Computed values

## C₂CrTa (space group R3̄m)
GGA-PBEsol results
remark: without LO-TO splitting
top zone-centre optical mode: 704 1/cm